Relaxed structures from a DFT study of these cases:
- an O vacancy with added H and F near the interface of SiO2 on Si(001) (model 2)
- an O vacancy near the interface of SiO2 on Si(001) (model 2)

They can include metastable forms and reference structures, such as a clean host or a free molecule. Learned potentials proposed many of the starting structures, and made any amorphous part.

A periodic cell (FH7O83Si167, charge -2), relaxed in r2SCAN:
258
Lattice="12.1738 0 0 0 12.1738 0 0.0833 -0.0539 29.9199" pbc="T T T"
H 12.082 8.164 0.035
Si 9.05 6.938 0.216
Si 7.017 10.744 0.537
O 7.841 7.937 0.649
Si 4.1 5.241 0.665
Si 0.932 0.402 0.801
O 8.567 5.558 0.909
O 3.849 6.792 1.048
H 3.514 1.24 1.072
Si 10.06 3.01 1.077
Si 11.146 7.743 1.093
O 2.041 11.413 1.122
Si 4.902 1.757 1.206
Si 0.02 4.093 1.214
Si 10.908 11.635 1.235
Si 7.309 8.839 1.943
O 2.983 9.095 1.859
Si 6.135 0.049 2.209
Si 8.729 4.582 2.226
Si 1.136 2.326 2.282
Si 4.731 3.752 2.364
Si 3.536 7.649 2.41
Si 2.507 10.557 2.442
Si 9.916 1.146 2.457
Si 12.053 6.061 2.459
Si 10.984 9.653 2.452
Si 6.737 4.265 3.525
Si 5.585 7.996 3.497
Si 7.928 0.654 3.621
Si 9.023 9.181 3.611
Si 4.342 11.493 3.609
Si 2.957 2.99 3.676
Si 1.797 6.669 3.702
Si 10.262 5.455 3.807
Si 0.632 10.212 3.817
Si 11.64 1.806 3.858
Si 6.12 6.119 4.88
Si 3.676 1.156 4.972
Si 7.304 2.471 4.974
Si 2.392 4.827 5.045
Si 9.647 7.344 5.036
Si 4.933 9.705 5.005
Si 8.488 10.987 5.005
Si 10.961 3.652 5.145
Si 0.045 12.099 5.119
Si 1.214 8.423 5.166
Si 5.487 1.82 6.347
Si 4.289 5.469 6.306
Si 1.888 0.555 6.412
Si 9.106 3.023 6.417
Si 7.857 6.693 6.389
Si 11.501 7.872 6.442
Si 3.099 9.084 6.399
Si 6.701 10.352 6.395
Si 10.335 11.527 6.398
Si 0.611 4.257 6.477
Si 6.095 0.001 7.738
Si 4.879 3.648 7.72
Si 3.675 7.255 7.745
Si 9.741 1.186 7.752
Si 1.248 2.386 7.766
Si 8.503 4.864 7.758
Si 12.148 6.075 7.818
Si 7.282 8.523 7.76
Si 10.94 9.718 7.778
Si 2.471 10.909 7.766
Si 7.929 0.565 9.102
Si 11.583 1.767 9.114
Si 3.067 3.02 9.117
Si 6.69 4.235 9.124
Si 1.836 6.699 9.128
Si 5.466 7.903 9.126
Si 9.111 9.113 9.124
Si 0.616 10.322 9.114
Si 4.282 11.559 9.111
Si 10.322 5.445 9.152
Si 3.659 1.184 10.496
Si 7.306 2.369 10.453
Si 10.947 3.586 10.469
Si 2.446 4.855 10.463
Si 6.095 6.084 10.475
Si 9.73 7.303 10.487
Si 1.219 8.524 10.509
Si 4.86 9.744 10.475
Si 8.536 10.944 10.496
Si 12.194 12.124 10.511
Si 5.501 1.763 11.842
Si 9.127 2.941 11.821
Si 0.604 4.229 11.8
Si 4.273 5.463 11.825
Si 7.917 6.71 11.849
Si 6.684 10.362 11.82
Si 1.847 0.542 11.888
Si 11.543 7.925 11.861
Si 3.038 9.17 11.862
Si 10.371 11.511 11.884
Si 8.518 4.804 13.098
Si 12.112 6.051 13.133
Si 3.664 7.318 13.146
Si 9.739 1.142 13.249
Si 1.252 2.419 13.157
Si 4.935 3.624 13.154
Si 7.319 8.591 13.187
Si 10.978 9.709 13.318
Si 6.044 12.109 13.263
Si 2.421 10.917 13.357
Si 1.786 6.691 14.4
Si 11.617 1.824 14.529
Si 3.131 2.985 14.473
Si 6.747 4.254 14.524
Si 10.275 5.413 14.489
Si 5.499 7.939 14.499
Si 7.879 0.511 14.607
Si 9.101 9.172 14.646
Si 4.272 11.48 14.746
Si 0.591 10.3 14.789
Si 2.611 4.918 15.645
Si 7.432 2.444 15.845
Si 6.318 6.184 15.803
Si 9.324 7.119 15.783
Si 11.005 3.657 15.889
Si 3.696 1.253 15.976
Si 1.133 8.277 16.016
Si 12.158 0.106 16.054
Si 4.851 9.551 16.104
Si 8.485 10.965 16.152
O 7.823 6.669 16.423
Si 0.809 4.319 16.975
Si 4.224 5.989 17.031
Si 11.201 7.671 17.102
Si 5.602 1.996 17.191
Si 9.368 2.58 17.219
Si 10.102 0.218 17.291
Si 3.218 8.181 17.275
Si 1.861 0.743 17.383
Si 6.73 9.964 17.54
H 0.699 5.46 17.911
O 10.888 9.035 17.97
O 5.367 3.332 18.101
H 2.258 11.71 18.155
O 6.081 0.866 18.254
F 11.261 6.622 18.343
Si 1.563 2.81 18.524
O 9.101 3.358 18.673
Si 4.282 4.364 18.717
O 3.026 8.523 18.883
Si 6.067 11.635 19.031
O 2.956 3.487 19.087
Si 7.279 8.393 19.306
O 8.861 7.929 19.352
Si 10.173 8.88 19.419
O 6.339 7.054 19.455
Si 10.421 11.763 19.522
O 4.566 11.417 19.633
O 0.494 2.855 19.761
O 9.653 10.353 19.763
O 12.017 11.726 19.9
O 4.867 4.948 20.117
Si 8.901 3.289 20.276
O 7.111 11.784 20.276
Si 3.009 8.336 20.486
O 11.257 8.528 20.537
H 7.013 9.167 20.545
O 7.818 2.134 20.617
Si 5.437 6.369 20.63
O 9.672 0.441 20.683
O 2.327 0.083 20.78
Si 3.647 11.31 20.95
O 10.34 3.045 20.98
O 8.261 4.6 20.997
O 4.2 7.355 20.983
O 1.583 7.771 20.986
Si 8.1 0.609 21.065
Si 0.753 -0.019 21.181
Si 11.917 2.785 21.182
O 3.201 9.78 21.174
Si 0.084 7.848 21.579
O 0.152 1.345 21.802
O 11.698 6.352 21.769
O 6.32 6.033 21.954
O 4.539 11.738 22.221
O 0.228 3.873 22.263
Si 7.351 4.833 22.328
O 0.694 11.024 22.306
H 7.916 0.408 22.506
O 6.589 3.462 22.774
Si 12.03 5.288 22.924
O 12.199 8.649 23.001
Si 12.214 10.19 23.5
O 8.25 5.259 23.614
O 4.961 1.587 23.747
O 1.143 5.833 23.717
Si 4.586 0.02 23.762
O 10.713 10.752 23.756
O 10.828 5.263 23.987
Si 6.108 2.657 24.097
O 3.127 11.908 24.407
Si 9.439 4.786 24.613
O 5.702 11.403 24.607
O 9.54 3.169 24.707
O 8.201 10.64 24.733
O 7.321 1.855 24.829
O 0.974 10.393 24.819
O 6.32 8.882 24.931
O 3.236 5.237 24.998
O 5.61 6.355 24.954
Si 9.723 11.09 24.995
O 5.471 3.743 25.099
O 9.659 0.532 25.207
Si 1.651 5.422 25.18
Si 6.724 10.396 25.327
Si 8.83 1.911 25.43
Si 4.737 5.107 25.502
Si 2.371 10.941 25.455
O 0.986 3.986 25.585
Si 6.061 7.607 25.871
O 3.324 9.695 25.853
O 9.236 5.448 26.081
O 1.282 6.633 26.193
O 10.301 10.159 26.183
O 2.917 2.463 26.556
O 7.407 7.251 26.688
O 0.458 1.565 26.792
Si 1.38 2.922 26.756
O 2.107 11.722 26.84
O 4.878 7.919 26.929
O 8.781 2.229 27.007
O 6.679 10.542 26.955
O 4.713 5.175 27.116
H 3.627 2.663 27.177
Si 8.288 6.024 27.267
Si 3.743 9.007 27.271
O 12.024 8.519 27.481
Si 11.108 9.877 27.549
Si 0.886 0.231 27.647
Si 1.096 7.443 27.588
O 7.29 4.823 27.727
O 11.964 11.231 27.808
O 2.435 8.309 27.914
O 5.42 2.926 28.064
O 1.129 3.712 28.123
Si 5.76 4.518 28.148
O 5.529 0.31 28.228
O 4.42 10.083 28.284
Si 5.849 10.881 28.344
O 9.251 0.145 28.479
Si 8.877 1.72 28.527
O 9.147 6.587 28.518
O 0.927 6.289 28.724
O 9.979 9.786 28.725
Si 5.862 1.684 29.033
O 1.274 0.725 29.139
O 7.456 1.859 29.276
Si 1.308 4.791 29.298
O 9.898 2.636 29.375
O 5.49 5.133 29.604
Si 9.376 11.088 29.577
O 2.887 4.721 29.718

A periodic cell (FH7O83Si167, charge -2), relaxed in r2SCAN:
258
Lattice="12.1738 0 0 0 12.1738 0 0.0833 -0.0539 29.9199" pbc="T T T"
H 12.091 8.169 0.032
Si 9.052 6.948 0.206
Si 7.021 10.753 0.542
O 7.845 7.949 0.644
Si 4.095 5.249 0.66
Si 0.93 0.414 0.808
O 8.566 5.57 0.9
O 3.844 6.801 1.044
H 3.514 1.25 1.076
Si 10.051 3.02 1.071
Si 11.147 7.754 1.086
O 2.039 11.427 1.125
Si 4.902 1.766 1.207
Si 0.01 4.103 1.216
Si 10.907 11.647 1.242
Si 7.311 8.848 1.941
O 2.978 9.109 1.859
Si 6.134 0.06 2.212
Si 8.723 4.596 2.221
Si 1.129 2.34 2.286
Si 4.728 3.765 2.361
Si 3.532 7.661 2.405
Si 2.504 10.57 2.446
Si 9.909 1.161 2.457
Si 12.047 6.075 2.457
Si 10.983 9.663 2.451
Si 6.731 4.286 3.521
Si 5.58 8.015 3.493
Si 7.921 0.674 3.624
Si 9.021 9.199 3.611
Si 4.337 11.511 3.61
Si 2.951 3.01 3.674
Si 1.79 6.688 3.699
Si 10.253 5.474 3.803
Si 0.626 10.232 3.819
Si 11.63 1.825 3.859
Si 6.112 6.139 4.876
Si 3.667 1.177 4.97
Si 7.295 2.494 4.973
Si 2.384 4.848 5.042
Si 9.639 7.364 5.035
Si 4.928 9.724 5.003
Si 8.482 11.008 5.006
Si 10.951 3.674 5.143
Si 0.034 12.12 5.121
Si 1.208 8.443 5.165
Si 5.475 1.849 6.345
Si 4.28 5.497 6.301
Si 1.876 0.583 6.411
Si 9.093 3.053 6.417
Si 7.847 6.718 6.388
Si 11.491 7.9 6.44
Si 3.091 9.112 6.398
Si 6.692 10.379 6.394
Si 10.322 11.558 6.403
Si 0.6 4.286 6.474
Si 6.082 0.029 7.737
Si 4.866 3.68 7.718
Si 3.663 7.282 7.741
Si 9.725 1.221 7.758
Si 1.234 2.417 7.763
Si 8.488 4.892 7.761
Si 12.135 6.104 7.815
Si 7.27 8.549 7.759
Si 10.929 9.747 7.776
Si 2.459 10.939 7.763
Si 7.906 0.607 9.107
Si 11.569 1.809 9.116
Si 3.051 3.064 9.11
Si 6.671 4.271 9.127
Si 1.822 6.735 9.123
Si 5.451 7.931 9.121
Si 9.098 9.145 9.121
Si 0.604 10.358 9.111
Si 4.266 11.596 9.109
Si 10.307 5.479 9.15
Si 12.184 -0.009 10.505
Si 3.647 1.232 10.485
Si 7.278 2.412 10.467
Si 10.934 3.63 10.476
Si 2.427 4.895 10.461
Si 6.073 6.117 10.479
Si 9.711 7.336 10.487
Si 1.2 8.558 10.506
Si 4.838 9.773 10.463
Si 8.522 10.982 10.486
Si 9.108 2.985 11.821
Si 0.588 4.288 11.811
Si 4.246 5.502 11.831
Si 7.896 6.746 11.849
Si 6.663 10.397 11.796
Si 1.838 0.603 11.876
Si 5.463 1.821 11.863
Si 11.522 7.961 11.858
Si 3.02 9.203 11.859
Si 10.36 11.553 11.872
Si 8.493 4.842 13.106
Si 9.735 1.186 13.236
Si 1.241 2.476 13.156
Si 4.882 3.683 13.197
Si 12.084 6.104 13.157
Si 3.629 7.348 13.156
Si 7.292 8.635 13.171
Si 6.028 12.142 13.237
Si 10.96 9.751 13.302
Si 2.421 10.978 13.324
Si 1.746 6.775 14.436
Si 11.608 1.893 14.52
Si 3.066 3.061 14.536
Si 6.721 4.296 14.539
Si 10.237 5.461 14.508
Si 5.475 7.972 14.486
Si 7.87 0.534 14.566
Si 9.071 9.225 14.623
Si 0.588 10.389 14.732
Si 4.271 11.517 14.725
Si 2.498 5.002 15.736
Si 7.415 2.447 15.809
Si 6.295 6.234 15.81
Si 9.287 7.208 15.783
Si 10.991 3.702 15.92
Si 12.164 0.16 16
Si 3.696 1.28 15.968
Si 1.136 8.446 16.011
Si 4.841 9.584 16.093
Si 8.476 11.008 16.125
O 7.794 6.741 16.437
H 11.824 6.018 16.64
Si 11.349 7.397 16.947
Si 4.196 6.04 17.039
Si 10.102 0.281 17.214
Si 5.615 2 17.183
Si 9.339 2.587 17.177
Si 0.747 4.33 17.16
Si 3.208 8.242 17.297
Si 1.883 0.68 17.351
Si 6.726 9.985 17.507
O 5.458 3.403 18.007
H 2.275 11.613 18.073
O 6.038 0.907 18.315
Si 1.643 2.705 18.532
F 0.652 5.333 18.46
O 11.226 7.535 18.58
O 9.038 3.286 18.66
Si 4.328 4.359 18.667
O 10.384 10.001 18.838
O 3.024 8.55 18.914
O 3.067 3.386 18.994
Si 6.02 11.623 18.997
Si 7.222 8.44 19.342
Si 10.62 11.545 19.28
O 6.309 7.074 19.446
O 8.8 8.034 19.527
Si 10.339 8.525 19.48
O 4.534 11.381 19.618
O 12.154 11.745 19.819
O 0.721 2.719 19.877
O 4.897 4.904 20.086
Si 8.97 3.095 20.261
O 7.056 11.636 20.251
Si 2.997 8.317 20.514
O 8.063 1.819 20.636
Si 5.434 6.332 20.61
H 6.837 9.195 20.557
O 9.673 11.884 20.564
O 10.451 2.809 20.828
O 2.37 0.026 20.864
O 11.065 8.641 20.915
Si 8.218 0.26 21.023
O 8.326 4.379 21.021
O 4.149 7.261 20.981
O 1.517 7.868 20.991
Si 3.696 11.262 20.985
Si 12.005 2.667 21.205
O 3.293 9.724 21.241
Si 0.786 12.075 21.191
Si 0.067 7.865 21.708
O 11.738 6.333 21.778
O 0.174 1.233 21.879
O 6.385 5.96 21.882
O 0.653 10.877 22.242
O 4.617 11.711 22.23
O 0.159 3.808 22.286
Si 7.374 4.735 22.293
H 8.081 0.066 22.468
O 6.571 3.388 22.73
Si 12.028 5.248 22.925
O 0.102 8.57 23.182
Si 12.222 10.153 23.536
O 8.246 5.179 23.593
O 1.16 5.765 23.706
Si 4.612 -0.002 23.771
O 4.955 1.569 23.776
O 10.717 10.716 23.765
O 10.822 5.267 23.986
Si 6.12 2.627 24.087
O 3.145 11.886 24.393
Si 9.442 4.758 24.608
O 5.719 11.4 24.645
O 9.576 3.144 24.715
O 7.349 1.831 24.797
O 0.97 10.463 24.84
O 8.212 10.62 24.757
O 5.598 6.353 24.934
O 6.32 8.875 24.939
O 3.247 5.186 24.992
Si 9.736 11.069 25.005
O 5.521 3.741 25.082
O 9.679 0.512 25.208
Si 1.664 5.388 25.178
Si 8.848 1.889 25.424
Si 6.736 10.381 25.352
Si 4.754 5.087 25.487
Si 2.386 10.954 25.468
O 0.982 3.965 25.599
Si 6.052 7.593 25.867
O 3.315 9.687 25.86
O 9.221 5.431 26.069
O 1.304 6.613 26.18
O 10.315 10.15 26.198
O 2.92 2.458 26.568
O 7.394 7.226 26.685
O 0.46 1.545 26.795
Si 1.379 2.904 26.768
O 4.869 7.904 26.924
O 2.146 11.738 26.856
O 8.772 2.211 26.999
O 6.69 10.521 26.979
O 4.735 5.161 27.101
H 3.625 2.652 27.197
Si 8.287 6.01 27.265
Si 3.74 8.995 27.274
O 12.027 8.495 27.47
Si 1.1 7.423 27.575
Si 11.126 9.862 27.558
Si 0.905 0.22 27.655
O 7.303 4.806 27.743
O 12.003 11.202 27.818
O 2.434 8.292 27.915
O 5.425 2.918 28.066
O 1.121 3.689 28.137
Si 5.768 4.508 28.148
O 5.519 0.298 28.232
O 4.421 10.065 28.29
Si 5.846 10.87 28.357
O 9.27 0.14 28.474
Si 8.879 1.712 28.522
O 9.148 6.59 28.507
O 0.917 6.272 28.711
O 9.999 9.782 28.738
Si 5.861 1.673 29.033
O 1.274 0.732 29.145
O 7.457 1.835 29.272
Si 1.301 4.782 29.299
O 9.889 2.641 29.369
O 5.483 5.137 29.596
Si 9.387 11.088 29.578
O 2.882 4.725 29.715

A periodic cell (FH7O83Si167), relaxed in HSE06:
258
Lattice="12.1738 0 0 0 12.1738 0 0.0833 -0.0539 29.9199" pbc="T T T"
H 12.103 8.163 0.073
Si 9.051 6.946 0.23
Si 7.03 10.745 0.553
Si 4.109 5.253 0.688
O 7.838 7.924 0.694
Si 0.933 0.405 0.838
O 8.601 5.57 0.948
Si 10.05 3.01 1.109
O 3.889 6.801 1.091
Si 11.146 7.752 1.113
H 3.525 1.229 1.167
Si 4.913 1.756 1.247
Si 0.009 4.101 1.243
O 2.045 11.43 1.174
Si 10.912 11.64 1.287
O 2.985 9.103 1.907
Si 7.31 8.847 1.961
Si 6.152 0.05 2.228
Si 1.127 2.339 2.307
Si 8.733 4.593 2.254
Si 4.74 3.759 2.385
Si 3.542 7.657 2.435
Si 9.919 1.151 2.497
Si 12.043 6.072 2.485
Si 10.991 9.652 2.487
Si 2.514 10.565 2.476
Si 5.586 8.014 3.527
Si 7.928 0.666 3.649
Si 6.736 4.279 3.551
Si 9.026 9.197 3.636
Si 4.355 11.5 3.627
Si 2.953 3.009 3.685
Si 1.79 6.683 3.714
Si 10.266 5.466 3.839
Si 0.633 10.225 3.843
Si 11.643 1.821 3.882
Si 6.129 6.136 4.906
Si 3.674 1.17 4.979
Si 7.304 2.484 4.999
Si 4.936 9.724 5.033
Si 8.488 11.002 5.03
Si 2.387 4.843 5.053
Si 9.632 7.36 5.056
Si 0.04 12.114 5.132
Si 10.967 3.662 5.165
Si 1.218 8.434 5.18
Si 4.286 5.488 6.307
Si 1.885 0.575 6.414
Si 5.48 1.838 6.353
Si 9.107 3.043 6.429
Si 7.852 6.715 6.414
Si 11.494 7.897 6.439
Si 3.098 9.103 6.409
Si 6.701 10.372 6.416
Si 10.33 11.55 6.409
Si 0.612 4.282 6.486
Si 6.089 0.026 7.743
Si 4.875 3.669 7.713
Si 3.675 7.279 7.743
Si 9.734 1.205 7.763
Si 1.245 2.411 7.766
Si 8.496 4.883 7.766
Si 12.137 6.099 7.818
Si 7.277 8.544 7.774
Si 10.931 9.74 7.784
Si 2.469 10.934 7.767
Si 7.916 0.599 9.11
Si 11.58 1.794 9.112
Si 3.058 3.055 9.108
Si 6.681 4.256 9.119
Si 1.827 6.728 9.116
Si 5.459 7.926 9.125
Si 9.105 9.138 9.13
Si 0.613 10.348 9.112
Si 4.272 11.592 9.108
Si 10.313 5.472 9.152
Si 12.192 -0.019 10.502
Si 3.656 1.226 10.482
Si 7.285 2.403 10.463
Si 10.939 3.612 10.459
Si 2.433 4.889 10.451
Si 6.091 6.104 10.463
Si 9.72 7.329 10.484
Si 1.216 8.548 10.496
Si 4.848 9.773 10.461
Si 8.527 10.97 10.493
Si 9.115 2.974 11.809
Si 0.593 4.269 11.782
Si 4.267 5.494 11.806
Si 7.9 6.735 11.833
Si 11.536 7.956 11.844
Si 3.035 9.201 11.846
Si 6.665 10.399 11.799
Si 1.851 0.593 11.865
Si 5.474 1.808 11.854
Si 10.369 11.538 11.873
Si 1.242 2.467 13.136
Si 8.499 4.836 13.085
Si 12.103 6.086 13.124
Si 3.668 7.348 13.12
Si 7.298 8.62 13.147
Si 9.723 1.171 13.225
Si 4.9 3.671 13.164
Si 6.022 12.143 13.242
Si 10.981 9.744 13.304
Si 2.434 10.965 13.317
Si 1.794 6.724 14.362
Si 11.602 1.866 14.481
Si 3.083 3.047 14.488
Si 6.74 4.273 14.513
Si 10.26 5.442 14.47
Si 5.494 7.972 14.479
Si 7.856 0.54 14.57
Si 9.06 9.22 14.594
Si 0.624 10.366 14.736
Si 4.264 11.508 14.732
Si 2.547 4.986 15.681
Si 9.325 7.172 15.743
Si 7.41 2.452 15.835
Si 10.974 3.673 15.845
Si 6.333 6.217 15.774
Si 3.668 1.29 15.944
Si 1.221 8.346 15.945
Si 12.156 0.166 15.989
Si 4.86 9.573 16.099
Si 8.459 11.003 16.109
O 7.838 6.701 16.385
F 10.93 9.612 16.845
Si 11.23 8.012 16.948
Si 0.67 4.489 17.003
Si 4.233 6.027 17.009
Si 10.103 0.243 17.222
Si 5.575 1.987 17.173
Si 9.354 2.582 17.193
Si 1.806 0.882 17.334
Si 3.238 8.209 17.289
Si 6.747 9.963 17.525
H 0.269 5.701 17.78
O 5.347 3.346 18.037
O 6.007 0.85 18.239
H 2.188 11.904 18.186
Si 1.499 2.951 18.508
O 11.203 7.769 18.561
O 9.099 3.33 18.654
Si 4.29 4.388 18.675
O 3.01 8.486 18.896
O 2.932 3.565 19.002
Si 6.017 11.61 19.003
O 9.958 10.059 19.223
Si 7.229 8.402 19.366
Si 10.501 11.572 19.371
O 6.208 7.127 19.482
O 8.757 7.828 19.53
Si 10.215 8.523 19.605
O 4.536 11.367 19.621
O 0.535 2.908 19.809
O 12.071 11.642 19.826
O 4.881 4.917 20.081
O 7.069 11.691 20.235
Si 8.917 3.179 20.257
Si 2.954 8.298 20.505
O 9.655 0.026 20.603
O 7.919 1.954 20.564
Si 5.378 6.341 20.649
H 6.947 9.232 20.557
O 2.323 -0.02 20.795
O 10.351 2.871 20.924
Si 8.142 0.423 21.018
O 8.272 4.473 20.992
O 4.066 7.227 21.014
O 1.457 7.888 20.95
O 10.982 8.553 21.006
Si 3.662 11.249 20.968
Si 11.924 2.713 21.197
O 3.273 9.708 21.205
Si 0.745 12.053 21.154
Si 12.226 7.843 21.749
O 0.166 1.258 21.753
O 11.775 6.299 21.817
O 6.332 5.979 21.914
O 4.545 11.709 22.229
O 0.139 3.782 22.328
Si 7.357 4.775 22.307
O 0.626 10.921 22.273
H 7.978 0.25 22.463
O 6.589 3.415 22.757
Si 12.032 5.222 22.975
O 0.132 8.584 23.196
O 8.259 5.21 23.586
Si 12.227 10.164 23.56
O 4.981 1.559 23.749
O 1.165 5.733 23.748
Si 4.608 -0.004 23.769
O 10.718 10.702 23.809
O 10.823 5.266 24.026
Si 6.119 2.633 24.095
O 3.162 11.907 24.44
Si 9.428 4.777 24.628
O 5.726 11.378 24.607
O 7.337 1.848 24.832
O 9.548 3.166 24.755
O 8.214 10.615 24.793
O 0.985 10.475 24.852
O 5.604 6.342 24.964
O 6.327 8.864 24.972
Si 9.733 11.076 25.036
O 5.484 3.729 25.086
O 3.238 5.202 25.057
O 9.664 0.52 25.219
Si 1.656 5.383 25.227
Si 8.837 1.897 25.45
Si 6.729 10.378 25.357
Si 4.751 5.083 25.513
Si 2.389 10.969 25.494
O 0.977 3.966 25.66
Si 6.042 7.586 25.895
O 3.311 9.704 25.899
O 9.197 5.456 26.083
O 1.273 6.611 26.213
O 10.313 10.181 26.247
O 2.906 2.43 26.601
O 7.367 7.224 26.743
Si 1.378 2.897 26.813
O 0.445 1.551 26.86
O 4.847 7.896 26.935
O 2.13 11.745 26.882
O 8.771 2.194 27.033
O 6.656 10.545 26.984
O 4.756 5.147 27.127
H 3.624 2.633 27.206
Si 8.276 6.013 27.293
Si 3.728 8.987 27.296
O 12.018 8.498 27.514
Si 1.088 7.425 27.602
Si 11.127 9.868 27.593
Si 0.9 0.218 27.693
O 7.315 4.796 27.788
O 2.423 8.287 27.937
O 12.007 11.198 27.879
O 5.428 2.908 28.109
O 1.155 3.682 28.19
Si 5.78 4.496 28.173
O 5.482 0.281 28.294
O 4.422 10.033 28.332
Si 5.827 10.859 28.369
O 9.295 0.148 28.533
O 9.139 6.588 28.542
Si 8.871 1.708 28.554
O 0.913 6.276 28.746
O 10.006 9.783 28.783
Si 5.853 1.659 29.063
O 1.277 0.72 29.188
O 7.447 1.792 29.304
Si 1.304 4.793 29.328
O 9.852 2.652 29.422
O 5.483 5.118 29.624
Si 9.398 11.087 29.61
O 2.867 4.743 29.798
